Task: estimate the HSE06 result for the gallium aluminum bromide GaAlBr4 (Pnna).
Answer: total magnetic moment per atom 0.00 μB per atom

Task: estimate the r²SCAN+rVV10 result for PrP3O9·5H2O (P-1) (remark: 4f moments left out).
Answer: total magnetic moment per atom 0.00 μB per atom

Task: estimate the r²SCAN+rVV10 result for the lanthanum bismuth telluride La4Bi2Te (I4/mmm) (remark: the magnetic order is undecided).
Answer: total magnetic moment per atom 0.04 μB per atom

Q: What does HSE06 fit to orders give for the manganese iridium oxide MnIrO4 (I41md) (transition: Néel)?
A: The mean-field Néel temperature T_N from HSE06 energy mapping is 281 K, the paramagnetic Curie temperature θp by energy-mapping analysis with HSE06 is -302 K, the width of the magnon spectrum from mapping HSE06 energies of magnetic orders onto a spin model is 129 meV and the HSE06 magnon velocity vm by the energy-mapping method is 18.4 km/s.

Task: estimate the HSE06 result for ZnSnAsP (I212121).
Answer: calculated Eg (direct) 1.14 eV

Q: What does r²SCAN+rVV10 give for the potassium manganese selenide K2MnSe2 (Ibam)?
A: The density is 3.29 g/cm3, the energy relative to competing phases is -37 meV/atom and the cohesive energy (E_coh) is 3.43 eV atom⁻¹.

Task: estimate the r²SCAN+rVV10 result for the Ho-Mg compound Ho2Mg (I4/mmm).
Answer: cell volume per atom 28.3 Å³ per atom

Q: What does r²SCAN+rVV10 give for the potassium copper niobium sulfide K2CuNbS4 (Fddd)?
A: The lattice thermal conductivity κa at room temperature from r2SCAN BTE calculations is 1.62 W/mK, the κL along b at room temperature (r2SCAN, phonon BTE) is 0.62 W/mK, the r2SCAN BTE lattice thermal conductivity along c at room temperature is 0.48 W/mK, the phonon mean free path at 50% cumulative lattice thermal conductivity at room temperature (BTE, r2SCAN) is 6.8 nm, the isotopically pure average lattice thermal conductivity at room temperature (r2SCAN, BTE) is 0.91 W/mK and the four-phonon scattering fraction for heat-carrying modes at room temperature from the Boltzmann transport equation with r2SCAN is 18.8 %.